r2SCAN predicts that an O atom (bonded to 4 In; 2.71 Å from the defect) at an O vacancy (charge 0; the missing O was bonded to 4 In; nearest metals In at 1.8 Å, In at 2.2 Å, In at 2.3 Å, In at 2.5 Å and In at 3.7 Å) in a-In–Ga–Zn–O with cation ratio In:Ga:Zn = 5:1:3 (remark: not checked against measurements; a learned potential made the glass; with the core hole its sign may differ) has an initial-state O 1s binding-energy shift (relative to its element's mean in the defect-free film) of 0.15 eV and an initial-state O 1s binding-energy shift (relative to the same atom without the defect) of -0.09 eV. rev-vdW-DF2//r2SCAN+rVV10 predicts that the reaction O-H* + Ru(EtCp)2 → O-Ru(EtCp)* + EtCpH (Ru(EtCp)2 = bis(ethylcyclopentadienyl)ruthenium) at a full inhibitor layer of 3-hexyne (bound by hexyne + H* → C6H11*; 3.0 per nm²), less one molecule per cell, on hydroxylated m-ZrO2(-111) with 4.5 bridging OH/nm² (1.33 nm² surface unit cell) (remark: not checked against measurements; the reference layer relaxed to a lower form) has a transition-state energy (relative to the separated reactants) of 1.39 eV, an activation barrier (from the adsorbed state) of 2.02 eV, a shift of the transition-state energy by the inhibitor (inhibited less uninhibited surface, each at its best site) of 0.51 eV, a reaction energy (from the separated reactants to the adsorbed products) of 1.28 eV and a reaction energy (from the separated reactants to the separated products) of 2.31 eV.